Computed values

Crystal  Space group  Case  Functional  Result
monoclinic Cd2InAl3O8  Cm  -  SevenNet-0 (machine-learned potential)  atomic volume 11.8 Å3/atom
MoTe2  -  free-standing 2D crystal, biaxial in-plane strain ε = +3.6%  PBEsol  strain energy 28.83 meV per atom; average in-plane stress σ_2D (+ tensile, − compressive) 3.473 N/m